DFT results

compound  system  theory  remark  result
a-HfO₂ slab with 6.7 surface OH per nm²  reaction [C2H5O]* + Hf(NEtMe)4 → NEtMe* + [C2H5O]Hf(NEtMe)3 (Hf(NEtMe)4 = tetrakis(ethylmethylamido)hafnium) at a full inhibitor layer of ethanol (bound by EtOH + OH* → C2H5O* + H2O; 5.9 per nm²), less one molecule per cell,, in-plane cell area 1.19 nm², pressure of the gas 10 Pa  transition-state theory on ωB97M-V//r2SCAN+rVV10  not checked against measurements; from a constrained structure, not a true saddle; one patch of a glass that a learned potential made; with estimated vibrations  lg(k_rev/s⁻¹), T = 250 °C -1.0; log10 of the probability of reaction per gas-surface collision at 250 °C -17.3
(0001) surface of ruthenium with all fcc hollow sites occupied by hydrogen atoms  reaction MoF6 → MoF5* + F*, in-plane cell area 1.01 nm², pressure of the gas 10 Pa  transition-state theory on rev-vdW-DF2//r2SCAN+rVV10  this method missed its lab check on sticking probabilities; another reaction may be faster; the saddle may be that of another motion  lg(k_rev/s⁻¹), T = 250 °C 12.4
(110) face of molybdenum with a half monolayer of atomic oxygen adsorbed in threefold hollow positions (2×1 periodicity)  reaction Hf(NMe2)4 → C8H23HfN4* + H* (by C-H scission, on the surface's metal atoms; Hf(NMe2)4 = tetrakis(dimethylamido)hafnium) at a full inhibitor layer of butanethiol (bound by BuSH → C4H9S* + ½ H2; 5.0 per nm²), less one molecule per cell,, in-plane cell area 1.82 nm², pressure of the gas 10 Pa  transition-state theory on optB88-vdW//r2SCAN+rVV10  not checked against measurements; a product has no bond to the surface, and might desorb; an unconfirmed saddle; the inhibitors move aside, over an unknown barrier; the reference layer relaxed to a lower form; with estimated vibrations  lg(k_rev/s⁻¹), T = 250 °C 9.0
pristine Cu(111)  reaction C6H5S* + H2 → PhSH + H* at a full inhibitor layer of benzenethiol (bound by PhSH → C6H5S* + ½ H2; 5.4 per nm²), in-plane cell area 1.48 nm², pressure of the gas 10 Pa  transition-state theory on rev-vdW-DF2//r2SCAN+rVV10  r2SCAN+rVV10 missed its lab check on layers' densities and losses; a higher saddle may lie on the way; may be too slow, as its settled product isn't used  lg(k_rev/s⁻¹), T = 250 °C 7.1; log10 of the probability of reaction per gas-surface collision at 250 °C -11.1
bare W(110)  reaction MoO2Cl2 → MoOCl2* + O* at a full inhibitor layer of aniline (bound by aniline → C6H6N* + ½ H2; 2.7 per nm²), 1.48 nm² cell, gas at 10 Pa  transition-state theory on r2SCAN+rVV10  not checked against measurements; a higher saddle may lie on the way; from a constrained structure, not a true saddle; other bonds change too; with estimated vibrations  lg(k_rev/s⁻¹), T = 400 °C 10.8; base-10 logarithm of the per-site forward rate in s⁻¹ at 400 °C, assuming no reverse reaction 4.2
hydroxylated wurtzite ZnO(0001), with 5.6 bridging OH per nm²  reaction MoF6 → MoF5* + F*, 1.08 nm² cell, gas at 10 Pa  transition-state theory on r2SCAN+rVV10  this method missed its lab check on sticking probabilities; other bonds change too; the polar slab has an unscreened field  lg(k_rev/s⁻¹), T = 250 °C 8.1
bare TiN(100) slab  reaction Mn(EtCp)2 → C14H17Mn* + H* (by C-H scission, on the surface's metal atoms; Mn(EtCp)2 = bis(ethylcyclopentadienyl)manganese), in-plane cell area 1.16 nm², pressure of the gas 10 Pa  transition-state theory on optB88-vdW//r2SCAN+rVV10  r2SCAN+rVV10 missed its lab check on sticking probabilities; crowded by its periodic images; the product is barely a minimum; with estimated vibrations  lg(k_rev/s⁻¹), T = 250 °C 12.9
wurtzite-structure (B4) CoO(0001) with 5.7 bridging OH per nm², standing in for the native oxide of cobalt  reaction MoCl5 → MoCl4* + Cl* at a full inhibitor layer of butylphosphonic acid (bound by BuPO3H2 → PC4H10O3* + H*; 2.8 per nm²), less one molecule per cell,, in-plane cell area 1.40 nm², pressure of the gas 10 Pa  transition-state theory on HSE06-D3(BJ)//r2SCAN+rVV10  not checked against measurements; a surface atom is drawn up, over an unknown barrier; from a constrained structure, not a true saddle; in the adsorbed product the ligand only bridges to the surface; its electronic state is in doubt; with estimated vibrations  lg(k_rev/s⁻¹), T = 400 °C 4.3